First-principles data

Q: What does r2SCAN + a Boltzmann size-effect model give for YCo2Si2 [I4/mmm] ((110) single crystal, in-plane transport perpendicular to [1-10], fully diffuse surface scattering (p = 0)) (remark: not checked against measurements; its bulk resistivity comes from a calculation that missed its lab check)?
A: The 295 K resistivity of a 5 nm-thick film is 14.8 uOhm cm, the 295 K resistivity of a 10 nm-thick film is 11.6 uOhm cm and the 295 K resistivity of a 20 nm-thick film is 9.73 uOhm cm.

Q: What does r2SCAN + a Boltzmann size-effect model give for YRh2Si2 [I4/mmm] ((111) single crystal, in-plane transport perpendicular to [1-10], fully diffuse surface scattering (p = 0)) (remark: not checked against measurements; its bulk resistivity comes from a calculation that missed its lab check)?
A: The 295 K resistivity of a 5 nm-thick film is 23.0 uOhm cm, the 295 K resistivity of a 10 nm-thick film is 18.0 uOhm cm and the 295 K resistivity of a 20 nm-thick film is 15.4 uOhm cm.

Task: estimate the r2SCAN + a Boltzmann size-effect model result for B2 AuZn [Pm-3m] (single-crystalline, (110) top surface, I ∥ [001], specularity parameter p = 0 at all surfaces) (remark: not checked against measurements; its bulk resistivity comes from a calculation that missed its lab check; the phonons aren't converged; the lattice has imaginary phonons at 295 K in one or more functionals).
Answer: 295 K resistivity of a 5 nm-thick film 17.4 uOhm cm, 295 K resistivity of a 10 nm-thick film 14.3 uOhm cm and 295 K resistivity of a 20 nm-thick film 12.5 uOhm cm

Task: estimate the RPBE + a Boltzmann size-effect model result for Cu3Au-type ZrIr3 (no grain boundaries, completely diffuse surface scattering, orientation average) (remark: not checked against measurements; its bulk resistivity comes from a calculation that missed its lab check).
Answer: 295 K resistivity of a 5 nm-thick film 19.6 uOhm cm, 295 K resistivity of a 10 nm-thick film 15.5 uOhm cm, 295 K resistivity of a 20 nm-thick film 13.2 uOhm cm and 295 K resistivity of a 50 nm-thick film 11.9 uOhm cm

Q: What does RPBE + a Boltzmann size-effect model give for D022 VNi3 [I4/mmm] (averaged over orientations, single crystal with fully diffuse surfaces) (remark: not checked against measurements; its bulk resistivity comes from a calculation that missed its lab check)?
A: The 295 K resistivity of a 5 nm-thick film is 28.0 uOhm cm, the 295 K resistivity of a 10 nm-thick film is 21.9 uOhm cm, the 295 K resistivity of a 20 nm-thick film is 18.7 uOhm cm and the 295 K resistivity of a 50 nm-thick film is 16.8 uOhm cm.

Q: What does r2SCAN + a Boltzmann size-effect model give for body-centered tetragonal In ((001) single crystal, in-plane transport perpendicular to [100], fully diffuse surface scattering (p = 0))?
A: The 295 K resistivity of a 5 nm-thick film is 18.7 uOhm cm, the 295 K resistivity of a 10 nm-thick film is 14.2 uOhm cm and the 295 K resistivity of a 20 nm-thick film is 11.9 uOhm cm.

Q: What does r2SCAN + a Boltzmann size-effect model give for Heusler MgNi2In [Fm-3m] (single-crystalline, (110) top surface, I ∥ [1-10], specularity parameter p = 0 at all surfaces) (remark: not checked against measurements; its bulk resistivity comes from a calculation that missed its lab check)?
A: The 295 K resistivity of a 5 nm-thick film is 13.5 uOhm cm, the 295 K resistivity of a 10 nm-thick film is 9.98 uOhm cm and the 295 K resistivity of a 20 nm-thick film is 8.11 uOhm cm.

Q: What does r2SCAN+SOC + a Boltzmann size-effect model give for PdAl2 [Fm-3m] (no grain boundaries, completely diffuse surface scattering, orientation average) (remark: not checked against measurements; its bulk resistivity comes from a calculation that missed its lab check)?
A: The 295 K resistivity of a 5 nm-thick film is 13.8 uOhm cm, the 295 K resistivity of a 10 nm-thick film is 10.2 uOhm cm, the 295 K resistivity of a 20 nm-thick film is 8.23 uOhm cm and the 295 K resistivity of a 50 nm-thick film is 7.06 uOhm cm.